DFT results

Within r2SCAN meta-GGA, Ta4W3 (space group R-3m) is found to have an ε$_{1}$ at 633 nm of 0.09 and an ε″(633 nm) of 22.